First-principles data

- Ca4Ni3CoSi8O24 (P2, #3): r2SCAN+U hydrostatic pressure coefficient of the energy gap -5.4 meV/GPa, theoretical bandgap volume deformation potential α_V 0.65 eV, slope of ln(magnetic moment) vs. ln(volume) 0.01, bulk modulus (K) 120 GPa
- KAgCO3 (Pcca, #54): DFT (r2SCAN) hydrostatic pressure coefficient of the energy gap 19.8 meV/GPa, theoretical bandgap volume deformation potential α_V -0.72 eV, theoretical derivative of the smallest direct gap with respect to ln V -0.92 eV, bulk modulus (K) 36.3 GPa
- BiGa2SbO8 (Cmmm, #65): DFT (r2SCAN) hydrostatic pressure coefficient of the energy gap 42.8 meV/GPa, theoretical bandgap volume deformation potential α_V -8.17 eV, theoretical derivative of the smallest direct gap with respect to ln V -8.17 eV, bulk modulus (K) 191 GPa
- PbIF (P4/nmm, #129): r2SCAN+rVV10 hydrostatic pressure coefficient of the energy gap -204 meV/GPa, theoretical bandgap volume deformation potential α_V 4.50 eV, theoretical derivative of the smallest direct gap with respect to ln V 4.50 eV, bulk modulus (K) 22.0 GPa
- Sr2BiGaTe5 (Cmc21, #36): r2SCAN+rVV10 hydrostatic pressure coefficient of the energy gap -10.1 meV/GPa, theoretical bandgap volume deformation potential α_V 0.36 eV, theoretical derivative of the smallest direct gap with respect to ln V 0.64 eV, bulk modulus (K) 35.6 GPa
- K2CeAg2Se4 (C2/m): r2SCAN+rVV10 hydrostatic pressure coefficient of the energy gap 15.1 meV/GPa, theoretical bandgap volume deformation potential α_V -0.53 eV, theoretical derivative of the smallest direct gap with respect to ln V -0.56 eV, bulk modulus (K) 35.2 GPa
- Ag(NH3)Br (P21/m): r2SCAN+rVV10 hydrostatic pressure coefficient of the energy gap -0.3 meV/GPa, theoretical bandgap volume deformation potential α_V 0.01 eV, theoretical derivative of the smallest direct gap with respect to ln V -1.18 eV, bulk modulus (K) 19.6 GPa
- (O2)ZrF5 (Cmmm, #65): r2SCAN+rVV10 hydrostatic pressure coefficient of the energy gap 108 meV/GPa, theoretical bandgap volume deformation potential α_V -4.63 eV, theoretical derivative of the smallest direct gap with respect to ln V -4.51 eV, slope of ln(magnetic moment) vs. ln(volume) 2.06, bulk modulus (K) 42.7 GPa
- Ge2VF8 (P-1, #2): r2SCAN+U+rVV10 hydrostatic pressure coefficient of the energy gap -218 meV/GPa, theoretical bandgap volume deformation potential α_V 2.75 eV, theoretical derivative of the smallest direct gap with respect to ln V 2.72 eV, slope of ln(magnetic moment) vs. ln(volume) 0.01, bulk modulus (K) 12.6 GPa
- CrTiSnO6 (P42nm, #102): r2SCAN+U hydrostatic pressure coefficient of the energy gap 5.2 meV/GPa, theoretical bandgap volume deformation potential α_V -1.19 eV, theoretical derivative of the smallest direct gap with respect to ln V -1.30 eV, slope of ln(magnetic moment) vs. ln(volume) 0.83, bulk modulus (K) 230 GPa
- MnTiTeO6 (P-31c, #163): r2SCAN+U hydrostatic pressure coefficient of the energy gap -49.1 meV/GPa, theoretical bandgap volume deformation potential α_V 5.84 eV, theoretical derivative of the smallest direct gap with respect to ln V 5.97 eV, slope of ln(magnetic moment) vs. ln(volume) 0.07, bulk modulus (K) 119 GPa
- AlCr3VS8 (R3m, #160): DFT (r2SCAN) hydrostatic pressure coefficient of the energy gap -9.8 meV/GPa, theoretical bandgap volume deformation potential α_V 0.67 eV, theoretical derivative of the smallest direct gap with respect to ln V 0.67 eV, slope of ln(magnetic moment) vs. ln(volume) 0.45, bulk modulus (K) 68.3 GPa